Simulation summary

At the DFT-r2SCAN level, an O atom (bonded to 1 In, 1 Ga and 2 Zn; 2.90 Å from the defect) (the higher in coupling of 2 such) at interstitial H (charge -1; as H on metal; nearest metals Zn at 1.7 Å, Zn at 1.7 Å, Zn at 2.6 Å, Zn at 2.8 Å and Zn at 3.3 Å) in non-crystalline InGaZnO4 (remark: such values missed their lab check; a learned potential made the glass; usually not the lowest form at this charge; includes a lasting rearrangement of the glass) shows a C_Q(¹⁷O) of 1.24 MHz and an EFG tensor asymmetry of 0.66.